Calculated properties

intermetallic Ni₅In (Cmmm, orthorhombic), (100) slab, 5.5-Å-thick slab by HSE (remark: doubtful: it includes the strain energy of another functional's geometry) => specific surface energy 1.25 J/m2
β-HgS (F-43m, cubic), substitutional platinum on the mercury site, 1 in every 16 substituted by GGA-PBEsol (remark: doubtful: it includes the strain energy of another functional's geometry) => energy of substitution 1.42 eV
lanthanum yttrium scandium oxide (La₂YScO₆) (P2₁/c, monoclinic), (010) slab, 5.9-Å-thick slab by GGA-PBEsol => specific surface energy 1.06 J/m2
Hf2Sn2PtSe10 (Cm), sheet, 1 layer by rev-vdW-DF2 => ionization energy 5.90 eV
HfCrCo (Amm2), Mn substituting for Co (next to 2 Co, 4 Cr and 6 Hf), 1 in 12 by r²SCAN => unit-cell edge length a 8.193 angstrom, cell parameter along the b axis 4.944 angstrom, unit cell dimension c 8.223 angstrom, doped-site bond distance d_avg, averaged over the 12 nearest neighbours 2.670 angstrom, change in cell volume per atom 0.181 %
yttrium iron silicide (Y₂Fe₃Si) (P6₃/mmc, hexagonal), substitutional gadolinium on the yttrium site, 1 in every 12 substituted by PBEsol+DMFT => largest local d moment surviving at long times in the paramagnet 1.189 μB, max. d-shell μ_inst 2.079 μB
intermetallic LaAgZn₂ (Fm-3m, cubic), (110) slab, 9.7-Å-thick slab by HISS => calculated Eg 0.00 eV
Y₆CSe₃S₂ (C2/m, monoclinic), (010) slab, 11.6-Å-thick slab by GGA-PBEsol => density of electronic states g(E) within roughly 0.2 eV on either side of the Fermi level 0.544 states/eV per atom
calcium lanthanum tin oxide (CaLa₂SnO) (P4/mmm, tetragonal), neutral oxygen vacancy defect, 30-site supercell, all Δμ = 0 relative to the elemental phases by SevenNet-l3i5 (machine-learned potential) => E_f 5.88 eV
intermetallic Zr₂Ni₃CuGa₂ (P3m1, trigonal) by r²SCAN => unit-cell edge length a 4.095 angstrom, unit cell dimension c 8.031 angstrom, density 7.996 g/cm^3, average distance from each atom to its closest neighbor 2.502 angstrom, shortest interatomic contact 2.418 angstrom
intermetallic Mn₄Co₃Ni (I4/mmm, tetragonal) by GGA-PBEsol => density of electronic states g(E) within roughly 0.2 eV on either side of the Fermi level 0.867 states/eV per atom, DOS spin polarization near EF 62.51 %, modulus of rigidity (Hill average) 106.2 GPa, Hill Young's modulus EH 271.7 GPa, elastic stiffness coefficient c11 361.6 GPa, elastic stiffness coefficient c12 105.0 GPa
NpAsS (P4/nmm, tetragonal), neutral sulfur on the arsenic site, 24-site supercell, all Δμ = 0 relative to the elemental phases by DFT-LDA (remark: doubtful: it includes the strain energy of another functional's geometry) => E_f -0.52 eV
yttrium zinc nickel germanide (YZnNiGe₂) (I-4m2, tetragonal), (100) slab, 8.0-Å-thick slab by r2SCAN+rVV10 => density of electronic states g(E) within roughly 0.2 eV on either side of the Fermi level 0.498 states/eV per atom
nickel cobalt germanide (NiCo₂Ge₂) (Pmma, orthorhombic), substitutional indium on the germanium site (9-fold site), 1 in every 12 substituted by HSEsol => density of electronic states g(E) within roughly 0.4 eV on either side of the Fermi level 0.333 states/eV per atom
intermetallic BaCu₂In (R-3m, rhombohedral), (11-20) slab, 9.0-Å-thick slab by HSE (remark: doubtful: it includes the strain energy of another functional's geometry) => specific surface energy 0.75 J/m2
La₄BBrCl₄ (C2/m, monoclinic), (100) slab, 8.6-Å-thick slab by HSE => E_vac − EF 2.74 eV
β-KSiH₃, neutral native hydrogen interstitial, 40-atom host supercell by r2SCAN+D4 => total spin magnetic moment of the cell 1 μB, largest local magnetic moment (spin contribution) 0.103 μB
titanium gallium nitride (Ti₃GaN₂) (P6₃/mmc, hexagonal), neutral gallium vacancy defect, 48-atom host supercell by r2SCAN+rVV10 => density of electronic states g(E) within roughly 0.4 eV on either side of the Fermi level 0.528 states/eV per atom
Ba2Sb2As3P (P1) by r²SCAN => mean nearest-neighbour (NN) distance of phosphorus for a coordination number of 2 2.447 angstrom
K₂MgH₄Cr₂O₁₀ (P-1, triclinic), substitutional chlorine on the oxygen site (site 2 of 5), 1 in every 20 substituted by PBEsol+U => total spin magnetic moment of the cell 1 μB, largest local magnetic moment (spin contribution) 0.973 μB
intermetallic TiRh₈ (I4/mmm, tetragonal), (110) slab, 11.4-Å-thick slab by r²SCAN => average distance from each atom to its closest neighbor 2.636 angstrom, geometric slab thickness excluding atomic radii 9.348 angstrom, shortest interatomic contact 2.610 angstrom
vanadium bismuth oxide (VBiO₃) (Pnma, orthorhombic), (100) slab, 8.4-Å-thick slab by HSE12 (remark: doubtful: this k-mesh is coarse for a metal) => CBM depth below vacuum 3.03 eV
palladium boride (Pd₂B) (Pnnm, orthorhombic), substitutional gallium on the palladium site, 1 in every 16 substituted by GGA-PBEsol => energy of substitution 1.38 eV
Cu₃AsS₄ (P-43m, cubic), substitutional cobalt on the arsenic site, 1 in every 4 substituted by DFT-LDA => density of electronic states g(E) within roughly 0.4 eV on either side of the Fermi level 0.485 states/eV per atom
Mg2Ga (P63/mmc), (0001) surface, 7.2 Å film by optB86b-vdW (remark: doubtful) => density of electronic states g(E) within roughly 0.2 eV on either side of the Fermi level 0.508 states/eV per atom
ordered Mg₀.₁₂₅Cd₀.₈₇₅O (P3m1, trigonal), substitutional copper on the cadmium site (site 1 of 3), x_Cu = 14.3% by LDA+U => total spin magnetic moment of the cell 1.025 μB, largest local magnetic moment (spin contribution) 0.711 μB
Na2AgSbCl6 (R3), Mg substituting for Ag, 1 in 4 by r2SCAN+rVV10 (remark: doubtful: it includes the strain energy of another functional's geometry) => energy of substitution -1.82 eV
Nb5Mo (P4/mmm), (110) surface, 6.9 Å film by GGA-PBEsol => density of electronic states g(E) within roughly 0.2 eV on either side of the Fermi level 1.082 states/eV per atom
PtAg3 (R-3m), (11-20) surface, 5.6 Å film by GGA-PBEsol => specific surface energy 1.51 J/m2
nickel zinc antimonide (Ni₁₂ZnSb₃) (P4/mmm, tetragonal), substitutional silver on the nickel site (site 3 of 5), x_Ag = 8.33% by AM05 => density of electronic states g(E) within roughly 0.4 eV on either side of the Fermi level 0.803 states/eV per atom
tantalum tungsten molybdenum oxide (Ta₂WMoO₁₁) (R3m, rhombohedral), sheet, 2L by r2SCAN+rVV10 => average distance from each atom to its closest neighbor 1.806 angstrom, geometric thickness (center to center of the outermost atoms) 17.44 angstrom, average interlayer spacing 8.306 angstrom
intermetallic CoAl₅ (P-3m1, trigonal), (10-10) slab, 12.1-Å-thick slab by GGA-PBEsol => E_vac − EF 4.07 eV